First-principles data

crystal & symmetry & system & theory & remark & result \\
\hline
ferroelectric orthorhombic HfO$_2$ & - & complex formed by a Sr dopant on a Hf site and an Y dopant on a Hf site, charge 0, spin 1/2, about C1 symmetry, nucleus: O with 2 Hf at 2.10 to 2.12 Å, 1 O at 2.33 Å and 1 Sr at 2.47 Å, with the most spin & r2SCAN on HSE06 geometries & a lower, rearranged state exists; the electron may be partly the host's own & e²qQ/h for ¹⁷O -10.5 MHz; ∫(ρ↑ − ρ↓) dV over the atom's Voronoi cell 0.629 electrons \\
quartz (SiO$_2$) & P3$_2$21, No. 154 & Ir at an interstitial site, charge 0, spin 1/2, about C1 symmetry, nucleus: O with 2 Si at 1.63 to 2.03 Å and 1 Ir at 1.97 Å, 1.97 Å from the atom with the most spin & PBEsol on HSE06 geometries & the sign means little, as η is near 1 & e²qQ/h for ¹⁷O 4.77 MHz \\
baddeleyite (ZrO$_2$) & - & complex formed by a N dopant on an O site and an Y dopant on a Zr site, charge +3, spin 1/2, on the O site with 3 Zr at a mean 2.09 Å, about C1 symmetry, nucleus: O with 1 N at 1.34 Å and 3 Zr at 2.28 to 2.58 Å, 1.34 Å from the atom with the most spin & r2SCAN on HSE06 geometries & - & e²qQ/h for ¹⁷O -11.4 MHz; ∫(ρ↑ − ρ↓) dV over the atom's Voronoi cell 0.174 electrons \\
Hf1 O4 Zr1 & Pc, No. 7 & complex formed by an Y dopant on a Hf site and the O vacancy, polar orthorhombic phase, Hf and Zr in alternate (001) planes, charge 0, spin 1/2, on the O site with 2 Hf and 1 Zr at a mean 2.11 Å, about C1 symmetry, nucleus: O with 2 Hf at 2.02 to 2.21 Å and 1 Zr at 2.15 Å, 4.05 Å from the atom with the most spin & r2SCAN on HSE06 geometries & - & e²qQ/h for ¹⁷O 1.54 MHz; ∫(ρ↑ − ρ↓) dV over the atom's Voronoi cell 0.038 electrons \\
α-Al$_2$O$_3$ & - & complex formed by a Ga dopant on an Al site and Cu at an interstitial site, charge +3, spin 1, about C1 symmetry, nucleus: O with 4 Al at 1.91 to 2.13 Å and 1 Cu at 1.92 Å, 1.92 Å from the atom with the most spin & r2SCAN on HSE06 geometries & - & e²qQ/h for ¹⁷O -3.29 MHz; ∫(ρ↑ − ρ↓) dV over the atom's Voronoi cell 0.158 electrons \\
Hf1 O4 Si1 & I4$_1$/amd, No. 141 & complex formed by a N dopant on an O site and a Ti dopant on a Hf site, charge 0, spin 1/2, about Cs symmetry, nucleus: O with 1 Si at 1.63 Å and 2 Hf at 2.11 to 2.28 Å, 2.86 Å from the atom with the most spin, mean of 2 alike & HSE06 hybrid DFT & the sign means little, as η is near 1 & e²qQ/h for ¹⁷O 2.77 MHz; EFG asymmetry parameter η 0.99 \\
h-BN & P6$_3$/mmc, No. 194 & complex formed by an Al dopant on a B site and an O dopant on a N site, at the measured lattice, charge 0, spin 1/2, about Cs symmetry, nucleus: O with 2 B at 1.43 Å and 1 Al at 1.88 Å, part of the defect, 3.26 Å from the atom with the most spin & r2SCAN on HSE06 geometries & - & e²qQ/h for ¹⁷O -5.17 MHz; ∫(ρ↑ − ρ↓) dV over the atom's Voronoi cell 0.056 electrons \\
O4 Si1 Zr1 & I4$_1$/amd, No. 141 & oxygen divacancy, charge -1, spin 1/2, about C2 symmetry, nucleus: O with 1 Si at 1.64 Å and 2 Zr at 2.12 to 2.23 Å, 2.23 Å from the atom with the most spin, mean of 2 alike & r2SCAN on HSE06 geometries & this charge is never the stable one & e²qQ/h for ¹⁷O -3.09 MHz; ∫(ρ↑ − ρ↓) dV over the atom's Voronoi cell 0.024 electrons \\
rock salt MgO & - & complex formed by a Na dopant on a Mg site and a Ti dopant on a Mg site, charge 0, spin 1/2, about Cs symmetry, nucleus: O with 1 Ti at 2.07 Å and 5 Mg at 2.12 to 2.18 Å, 2.07 Å from the atom with the most spin & r2SCAN on HSE06 geometries & - & e²qQ/h for ¹⁷O -0.42 MHz; ∫(ρ↑ − ρ↓) dV over the atom's Voronoi cell -0.002 electrons \\
4H-SiC & - & complex formed by a Ga dopant on a Si site and an O dopant on a C site, 4H polytype, charge 0, spin 1/2, on the hexagonal site of Si and the quasi-cubic site of C, about C1 symmetry, nucleus: O with 2 Si at 1.76 Å and 1 Ga at 2.15 Å, part of the defect, 2.45 Å from the atom with the most spin & r2SCAN on HSE06 geometries & the sign means little, as η is near 1 & e²qQ/h for ¹⁷O -3.90 MHz \\
zincite (ZnO) & - & complex formed by a Cu dopant on a Zn site and a Na dopant on a Zn site, charge 0, spin 1, about Cs symmetry, nucleus: O with 1 Cu at 1.84 Å, 2 Zn at 1.97 Å and 1 Na at 2.25 Å, 1.84 Å from the atom with the most spin & DD-PBE0 on HSE06 geometries & the sign means little, as η is near 1 & e²qQ/h for ¹⁷O -5.05 MHz \\
hexagonal La2O3 & P-3m1 & Fe on La's site, charge +3, spin 2, about C1 symmetry, nucleus: O with 1 Fe at 1.73 Å and 3 La at 2.65 to 2.79 Å, 1.73 Å from the atom with the most spin & HSE06 hybrid DFT & this charge is never the stable one; a lower, rearranged state exists; the sign means little, as η is near 1 & e²qQ/h for ¹⁷O -2.14 MHz; EFG asymmetry parameter η 0.91 \\
bixbyite Y$_2$O$_3$ & - & complex formed by a Ge dopant on an Y site and interstitial O, charge 0, spin 1/2, on the Y site with 6 O at a mean 2.28 Å, about C1 symmetry, nucleus: O with 1 Ge at 1.75 Å and 3 Y at 2.43 to 3.03 Å, 2.19 Å from the atom with the most spin & r2SCAN on HSE06 geometries & this charge is never the stable one & e²qQ/h for ¹⁷O -6.55 MHz; ∫(ρ↑ − ρ↓) dV over the atom's Voronoi cell 0.153 electrons \\
rutile GeO2 & P42/mnm & As on Ge's site, charge 0, spin 1/2, about D2h symmetry, nucleus: O with 2 Ge at 1.87 to 1.91 Å and 1 As at 1.93 Å, 1.93 Å from the atom with the most spin, mean of 4 alike & r2SCAN on HSE06 geometries & this charge is never the stable one & e²qQ/h for ¹⁷O 8.21 MHz; ∫(ρ↑ − ρ↓) dV over the atom's Voronoi cell 0.088 electrons \\
monoclinic Ga$_2$O$_3$ & - & complex formed by a Ca dopant on a Ga site and the O vacancy, charge 0, spin 1/2, on the O site with 3 Ga at a mean 1.91 Å and the Ga site with 6 O at a mean 2.00 Å, about C1 symmetry, nucleus: O with 3 Ga at 1.85 to 1.97 Å, 3.28 Å from the atom with the most spin & r2SCAN on HSE06 geometries & this charge is never the stable one & e²qQ/h for ¹⁷O 4.61 MHz; ∫(ρ↑ − ρ↓) dV over the atom's Voronoi cell 0.024 electrons \\
rutile (TiO$_2$) & - & Pt dopant on a Ti site, charge +2, spin 1, about C1 symmetry, nucleus: O with 3 Ti at 1.91 to 2.00 Å, 2.77 Å from the atom with the most spin, mean of 2 alike & r2SCAN on HSE06 geometries & the sign means little, as η is near 1 & e²qQ/h for ¹⁷O 1.10 MHz \\